At the DFT-r2SCAN level, Rb2TaO3(OH) (space group P1) shows a V/N of 15 Å³ per atom.
According to DFT-r2SCAN, La3Yb (space group Pm-3m) has a formation energy per atom of 0.0 eV per atom.
At the DFT-r2SCAN level, Mg11Cu8Sn5Sb6 (space group C2) shows a magnetization M of 0.0 μ_B/atom.
At the r²SCAN+rVV10 level, RbTlTeO3 (space group P21/c) shows a formation energy per atom of -1.3 eV per atom.
According to vdW-DF3-opt2, Ca2IBrF2 (space group P4mm) has a computed minimum vertical gap between the valence and conduction bands of 4.01 eV.
According to r²SCAN+rVV10, Cs4MgP2 (space group R-3m) has a formation energy per atom of -0.5 eV per atom.
According to DFT-r2SCAN, GeS (space group P63mc) has a formation energy per atom of -0.2 eV per atom. Experimentally, GeS (orthorhombic, Pnma) has a formation enthalpy of -69 kJ/mol.
According to DFT-r2SCAN, LaAl3 (space group Pm-3m) has a magnetization M of 0.0 μ_B/atom.